Calculations on the (10-10) O9Te3Tl4 surface (space group P31) with DFT (r2SCAN) (remark: perhaps lowered by a distortion) yield a surface energy γ of 0.25 J/m^2. Calculations on NiCoO2 (space group R-3m) with r²SCAN+U yield a net magnetic moment μ of 0.25 Bohr magnetons per atom. Calculations on AsCuS2 (space group Pnma) with r²SCAN+rVV10 yield a density ρ of 4.45 g/cc, an energy relative to the most stable decomposition products of 47 meV/atom and a cohesive energy per atom of 3.57 eV/atom. With DFT (r2SCAN), we obtain for the (11-20) CuSiTa surface (space group P-62m) a surface energy γ of 2.18 J/m^2. With r²SCANh, we obtain for Cu2S2SiTe2Zn (space group C2) (remark: without LO-TO splitting) a maximum zone-center phonon frequency (no LO-TO splitting) of 473 cm-1. With DFT (r2SCAN), we obtain for the (0001) Al4C7Si4 surface (space group R-3m) an ionization potential (IP) of 3.45 eV. Calculations on O5VW (space group P4/nmm) with r²SCAN+U (remark: the magnetic order is undecided) yield a net magnetic moment μ of 0.14 Bohr magnetons per atom. Calculations on C5Ti4V (space group I4/m) with DFT-PBEsol yield a ΔHf of -0.83 eV/atom. Calculations on the (0001) BaCdP2Pb surface (space group R-3m) with DFT (r2SCAN) yield an ionization potential (IP) of 3.87 eV. With DFT (r2SCAN), we obtain for high-temperature La2O6W a bulk modulus B0 of 129 GPa. Calculations on CrMoO6 (space group P21/c) with r²SCAN, of the electrons alone, at long wavelengths yield a birefringence δ of 0.464 and an index of refraction (n) of 1.993. With DFT (r2SCAN), we obtain for Cu2LiO3 (space group Pmmn) a shear modulus of elasticity of 47 GPa and an E-modulus of 118 GPa.